TiAuAl in P6$_3$/mmc, (10$\bar{1}$0)-plane biaxial strain: +1.5%, cell clamped out of plane; EAM (force field); strain energy E$_s$ 5.047 meV per atom; direction-averaged in-plane stress σ$_{ip}$ (positive for tension) 2.949 GPa
RhCoHgAl in F$\bar{4}$3m; DFT-PBEsol; calculated VBM–CBM gap 0.00 eV